Simulation summary

| Compound | Symmetry | Method | Average volume per atom [Å³/atom] |
|---|---|---|---|
| Rb5Cu5O8(O2)2 | C2/m | r2SCAN+U | 22 |